Computed values

Formula & Case & Theory & Remark & Areal number density of film Zr to electrode Ni contacts [per nm²] & Smallest interatomic separation between film-side Zr and electrode-side Ni [Å] & Average Zr(film)–Ni(electrode) bond length [Å] \\
\hline
short-circuited Ni/o-Hf$_{0.5}$Zr$_{0.5}$O$_2$/Ni heterostructure (polar Pca2_1 phase, all layers (001)-oriented) & 10 cation layers thick, ordered cation sublattice, fcc Ni matched to the film's in-plane cell, single-domain model with abrupt interfaces, polarization taken relative to cubic fluorite, P-head interface & r2SCAN+rVV10 & not checked against measurements & 20.8 & 2.57 & 3.13 \\